Simulation summary

At the HSE06 level, half-Heusler ZrCoAs (+2.4% biaxial strain in the (001) plane) shows an atomic volume of 16.5 Å³ per atom.
At the PET-OMat-S (machine-learned potential) level, NbIrCo2 in P4/mmm (+0.8% biaxial strain in the (110) plane) shows an elastic strain energy of 2.582 meV per atom and a mean in-plane stress (negative in compression) of 3.890 GPa.
According to PBEsol, Hg<sub>3</sub>Mg<sub>4</sub>Se<sub>7</sub> in R3 (remark: doubtful) has an average high-frequency dielectric constant of 7.225 and a directionally averaged long-wavelength refractive index of 2.688.
At the LDA level, W3Te in Pm-3n shows a Hill-averaged Poisson ratio of 0.364, a polycrystalline longitudinal sound velocity of 4.575 km/s, an isotropic aggregate V<sub>S</sub> of 2.113 km/s and an elastic Debye temperature θ<sub>D</sub> of 279.2 K.
According to TM, Sc4NiCu3 in P4/mmm has a theoretical E<sub>gap</sub> of 0.00 eV.
According to PBEsol, Fe2NiPb in F-43m has a near-Fermi-level density of states (DOS, window half-width ≈ 0.2 eV) of 0.723 states/eV per atom, a ⟨v<sub>F</sub>⟩ of 3.510 10⁵ m/s, a spin polarization around the Fermi energy of -40.21 %, a shear modulus (VRH average) of 35.28 GPa, an isotropic Young's modulus in the Voigt–Reuss–Hill (VRH) scheme of 98.30 GPa and a c<sub>11</sub> of 167.5 GPa.
At the TPSSh level, ordered CdS<sub>0.4</sub>Se<sub>0.6</sub> in Imm2 shows a theoretical smallest direct gap of 1.504 eV.
At the PET-OMat-S (machine-learned potential) level, Zn<sub>2</sub>Cu in P4/nmm (-3.6% biaxial strain in the (001) plane, other dimensions held) shows an elastic strain energy of 22.89 meV per atom and a mean in-plane stress (negative in compression) of -7.976 GPa.